DFT results

## diffusion of the pair of substitutional Nb and a vacancy on Ni sites along the Σ5 (310)[001] symmetric tilt grain boundary in CsCl-type NiAl
RPBE results
remark: not checked against measurements
defect segregation energy, E_seg, from the NiAl bulk to the boundary (negative for attraction): -1.89 eV